{"formula": "Hf5NbC6", "sg": "P-3m1", "case": "neutral C vacancy (site 1 of 3), 48-atom cell, from the pure elements", "xc": "DFT-LDA", "formation enthalpy [eV]": 1.59}